Computed values

We ran DFT-r2SCAN on LiMg2Rh [P6_3/mmc] and found that its volume is 17.3 Å³ per atom. When CoCu2Ga6 [I4/mmm] is calculated with DFT-r2SCAN, the density is 7.24 g/cm³, the energy above competing phases is 38 meV/atom, the cohesive energy is 3.39 eV/atom and the states at Fermi level is 0.38 per eV per atom. When As2O6Rh [C2/m] is calculated with DFT-r2SCAN, the density is 6.25 g/cm³, the energy above competing phases is 59 meV/atom and the cohesive energy is 4.23 eV/atom. We ran PBE0 on Cu(OH)F [Pna21] and found that its largest atomic moment is 0.78 μB, its magnetisation is 0.00 T and its lead of parallel spins over the best other order is -8 meV per magnetic atom. We ran DFT-PBE on Be2Co4ScV [R-3m] and found that its net magnetic moment is 0.00 μB per atom. When ThMn12-type Fe12La is calculated with DFT-r2SCAN, the density is 7.56 g/cm³, the energy above competing phases is 83 meV/atom, the cohesive energy is 4.53 eV/atom and the states at Fermi level is 0.65 per eV per atom. We ran r²SCAN+U on Be2FeLiO4 [R-3m] and found that its volume is 8.1 Å³ per atom. When CsF5NiOTi [Imma] is calculated with r²SCAN+U, the volume is 15.3 Å³ per atom. We ran r²SCAN+U on NiO6SrTe [R3] and found that its volume is 14.1 Å³ per atom. When ordered TaSe0.5S1.5 [P-6m2] is calculated with r²SCAN+rVV10, the formation energy is -1.13 eV per atom. In experiments on LiBr (Fm-3m), the formation enthalpy is -350.52 kJ/mol (298 K). We ran DFT-HSE06 on rock-salt LiBr [Fm-3m] and found that its formation energy is -1.67 eV per atom. We ran DFT-r2SCAN on Zr5Ge3C [P63/mcm] and found that its net magnetic moment is 0.00 μB per atom. Experiment gives FeSi (phase not stated) a band gap of 0.05 eV (100 to 170 K, transport gap from intrinsic conductivity, intrinsic conductivity Arrhenius fit). When FeSi [Pm-3m] is calculated with DFT-HSE06, the theoretical band gap is 0.00 eV. When GdRh2Sc [P4/mmm] is calculated with DFT-PBE, the net magnetic moment is 0.00 μB per atom. We ran DFT-r2SCAN on AuCa [Cmcm] and found that its formation energy is -0.85 eV per atom. We ran DFT-HSE06 on Sr2TiSnO6 [P21/c] and found that its theoretical band gap is 4.75 eV. When CuRhSi [Pnma] is calculated with DFT-r2SCAN, the density is 8.67 g/cm³, the energy above competing phases is 84 meV/atom, the cohesive energy is 5.15 eV/atom and the states at Fermi level is 0.37 per eV per atom. We ran DFT-r2SCAN on Na3Bi2O2F5 [I4/mmm] and found that its formation energy is -2.39 eV per atom. We ran DFT-r2SCAN on ThCr2Si2-type Co2RbSe2 [I4/mmm] and found that its volume is 21.9 Å³ per atom. We ran DFT-r2SCAN on BaLa2O4 [Fd-3m] (no spin) and found that its formation energy is -3.41 eV per atom. We ran r²SCAN+D4 on COS [R3m] and found that its formation energy is -0.53 eV per atom. We ran derived from G0W0@HSE06 on K4P2Zn [R-3m] (start: HSE06) and found that its widening of HSE06's gap by G0W0 is 0.69 eV. When MnNi2O4 [Cmmm] is calculated with r²SCAN+U, the density is 5.51 g/cm³. When CePtAl4Ge2 [R-3m] is calculated with DFT-r2SCAN, the volume is 20.2 Å³ per atom. When K2PtCl6-type I6Rb2Zr is calculated with r²SCAN+rVV10, the formation energy is -1.40 eV per atom. We ran DFT-r2SCAN on LiFe6P4 [P-6m2] and found that its volume is 11.9 Å³ per atom. When Fe2Mn2PdZn [P4/nmm] is calculated with DFT-r2SCAN, the largest atomic moment is 3.85 μB, the magnetisation is 0.00 T, the size of the spin polarisation at Fermi level is 0.0 % and the lead of parallel spins over the best other order is -63 meV per magnetic atom. We ran DFT-r2SCAN on Co8Fe4Zr [I4/mmm] and found that its volume is 12.1 Å³ per atom. As measured, InSb (F-43m) has a cohesive energy of 128 kcal/mol (four-coordinate structure). As measured, InSb (cubic, F-43m) has a density of 5.78 g/cm³. We ran DFT-r2SCAN on rock-salt InSb [Fm-3m] and found that its density is 6.96 g/cm³, its cohesive energy is 2.52 eV/atom and its states at Fermi level is 0.629 per eV per atom. When Ga7La3Pd4 [Immm] is calculated with DFT-r2SCAN, the density is 8.09 g/cm³, the energy above competing phases is 78 meV/atom, the cohesive energy is 4.21 eV/atom and the states at Fermi level is 0.51 per eV per atom. When CuNd2Zn [Fm-3m] is calculated with DFT-r2SCAN, the density is 7.26 g/cm³, the energy above competing phases is 41 meV/atom and the states at Fermi level is 1.04 per eV per atom. When BeCs2O4Si [Cmc2_1] (temperature: 300) is calculated with Boltzmann equation in PET-MAD, on a structure that the potential relaxed and DFT didn't, the share of the lattice thermal conductivity that is tunnelling between modes at 300 K by the Boltzmann equation in a learned potential is 8 %, the share of the heat-carrying phonons' scattering that is by four-phonon collisions at 300 K by the Boltzmann equation in a learned potential is 9 % and the free path beyond which half of the heat is carried at 300 K by the Boltzmann equation in a learned potential is 5.0 nm.